First-principles data

Within r²SCAN+rVV10, Gd2SbI2 in P-3m1 is found to have a theoretical E_gap of 0.00 eV.
Within HSE06, CuO₈P₂Zn₂ in P-1 is found to have a theoretical E_gap of 4.03 eV.